Ge5Si7 [P3m1] by PW91 → calculated band gap 0.4 eV